Computed values

optB88-vdW//rev-vdW-DF2 run on HCOO adsorbed on the Ir(211) surface precovered with 9.1 × 10^14 CO/cm², periodic surface cell of 1.09 square nanometres (remark: the same calculation in rev-vdW-DF2 missed its lab check on clean surfaces) finished: energy of formation from H2O(g), CH4(g) and H2(g) = 1.13 eV, E_ads − E_ads(clean surface), positive if weaker = 0.81 eV
r2SCAN+rVV10//rev-vdW-DF2 run on Rh(CH2CHCHCH2) adsorbed on the Rh(100) surface (remark: the same calculation in rev-vdW-DF2 missed its lab check) finished: formation energy E_f with respect to solid rhodium and gaseous CH4 and H2 = 3.21 eV